compound & space group & method & result & experimental value \\
\hline
Cu$_{2}$CaF$_{6}$ & I4/mmm & DFT-r2SCAN & conduction-band density-of-states effective mass 4.2 mₑ; conduction-band effective DOS at 300 K 2.2e+20 cm⁻³; gap to the next-higher conduction band in the same spin channel 0.24 eV; m$_{h}$ 1.9 mₑ; effective hole mass for density of states calculations 6.2 mₑ; 300 K effective density of valence-band states N$_{V}$ 3.8e+20 cm⁻³ & - \\
Nb$_{2}$CaO$_{6}$ & P$\bar{3}$1m & DFT-r2SCAN & unsigned quadrupole coupling constant (QCC) of Nb 20.1 MHz; Nb NQR frequency ν$_{NQR}$ (highest line) 3.36 MHz; V$_{zz}$ at the O nucleus 0.97 ×10²¹ V/m²; EFG asymmetry (O) 0.53; unsigned quadrupole coupling constant (QCC) of O 0.599 MHz; O NQR frequency ν$_{NQR}$ (highest line) 0.171 MHz & - \\
C10H13N5OS & C2 & r2SCAN+rVV10 & ΔE$_{hull}$ 241 meV per atom; cohesive energy 4.65 eV per atom; density ρ 1.54 g/cc & - \\
ZnAuV & Cmcm & DFT-r2SCAN & magnetization M 0.00 μB/atom & - \\
ZrYN$_{2}$ & P4/mmm & DFT-r2SCAN & d$_{NN}$(Y–N) 2.36 Å; d$_{NN}$(Zr–N) 2.36 Å & - \\
RhWNb$_{2}$ & P4/mmm & DFT-r2SCAN & E$_{form}$ -0.22 eV per atom & - \\
TaFeO$_{4}$ & P2/c & r2SCAN+U & T$_{N}$ 49 K; MFA critical temperature T$_{c}$ 66 K; Curie-Weiss temperature θ$_{CW}$ -59 K; magnon bandwidth W 8.1 meV; max. magnon speed 5.0 km/s; magnon velocity (minimum) 0.96 km/s & TaFeO4 (P42/mnm): Néel temperature = 180 K, Curie-Weiss temperature = -456 K \\
Fr2NiBr5 & I4mm & r2SCAN+U+rVV10 & m$_{e}$* (∥ ab) 1.8 mₑ; m$_{e}$* along c 34 mₑ & - \\